Computed values

Task: estimate the r²SCAN+rVV10 result for Pd3Ni2AgIn2 (space group R3m) (remark: doubtful: it includes the strain energy of another functional's geometry).
Answer: enthalpy of formation -0.20 eV atom⁻¹

Task: estimate the r²SCAN result for BeHgPbSe4 (space group Aem2).
Answer: enthalpy of formation -0.35 eV atom⁻¹

Q: What does SOGGA11 give for TiNiCo2 (space group P4/mmm, no. 123) (remark: doubtful: it includes the strain energy of another functional's geometry)?
A: The enthalpy of formation is -0.24 eV atom⁻¹.

Task: estimate the MS1 result for Ca4PbSeI2 (space group P2/m) (remark: doubtful: it includes the strain energy of another functional's geometry).
Answer: enthalpy of formation -1.33 eV atom⁻¹

Task: estimate the GGA-PBEsol result for HfZr4Ag (space group P4/mmm).
Answer: enthalpy of formation -0.04 eV atom⁻¹

Q: What does GGA-PBEsol give for Cr2Ir2CoNi (space group Pm, no. 6)?
A: The enthalpy of formation is -0.14 eV atom⁻¹.

Task: estimate the RPA@PBEsol result for NbCo7 (space group Fm-3m) (remark: doubtful: it includes the strain energy of another functional's geometry).
Answer: enthalpy of formation 0.06 eV atom⁻¹

Q: What does r²SCAN+SOC give for MgCd3ZnS3Se2 (space group P1, no. 1) (P1 ordered phase, 45% dissimilar pairs) (remark: doubtful: it includes the strain energy of another functional's geometry)?
A: The enthalpy of formation is -0.97 eV atom⁻¹.

Task: estimate the r²SCAN result for Ga2Al4Sb5As (space group Cm, no. 8).
Answer: enthalpy of formation -0.28 eV atom⁻¹

Q: What does SevenNet-l3i5 (machine-learned potential) give for Ta5VIrSb (space group Pmm2)?
A: The enthalpy of formation is -0.23 eV atom⁻¹.

Task: estimate the HSE06 result for Ta2Ir5Co (space group Amm2) (remark: doubtful: it includes the strain energy of another functional's geometry).
Answer: enthalpy of formation -0.66 eV atom⁻¹

Q: What does SevenNet-0 (machine-learned potential) give for Ti4FeNi3 (space group P4/mmm, no. 123)?
A: The enthalpy of formation is -0.44 eV atom⁻¹.

Task: estimate the RPA@r²SCAN result for Zr2Sn (space group I4/mcm).
Answer: enthalpy of formation -0.53 eV atom⁻¹

Q: What does GGA-PBEsol give for BaLaN (space group P4/nmm)?
A: The enthalpy of formation is -0.82 eV atom⁻¹.

Task: estimate the GGA-PBEsol result for NiAuSn4 (space group P4/mmm).
Answer: enthalpy of formation -0.18 eV atom⁻¹

Q: What does r²SCAN give for Mn4HgGaC2 (space group P-6m2, no. 187) (in the ferromagnetic phase) (remark: doubtful)?
A: The enthalpy of formation is -0.11 eV atom⁻¹.

Task: estimate the r²SCAN result for WO3 (space group R-3c, no. 167).
Answer: enthalpy of formation -2.28 eV atom⁻¹
Experiment gives WO3 (P21/c) a formation enthalpy of -201.45 kcal/mol (298 K, yellow form).

Q: What does BEEF-vdW give for ZnCu3O4 (space group Pm-3n, no. 223) (remark: doubtful: it includes the strain energy of another functional's geometry)?
A: The enthalpy of formation is -0.66 eV atom⁻¹.

Task: estimate the LDA result for NaSrLaBr6 (space group P3, no. 143) (remark: doubtful: it includes the strain energy of another functional's geometry).
Answer: enthalpy of formation -2.28 eV atom⁻¹

Task: estimate the r²SCAN+SOC result for Cd2HgSeTe2 (space group Imm2, no. 44).
Answer: enthalpy of formation -0.33 eV atom⁻¹

Q: What does GGA-PBEsol give for MgMnRu4Ga2 (space group Immm, no. 71)?
A: The enthalpy of formation is -0.15 eV atom⁻¹.

Task: estimate the GGA-PBEsol result for Ti8N (space group P4_2/mnm, no. 136).
Answer: enthalpy of formation -0.41 eV atom⁻¹

Q: What does GGA-PBEsol give for Zn3CuO4 (space group P-43m, no. 215)?
A: The enthalpy of formation is -1.17 eV atom⁻¹.

Q: What does r²SCAN+rVV10 give for CS2 (space group P63/mmc)?
A: The enthalpy of formation is 1.73 eV atom⁻¹.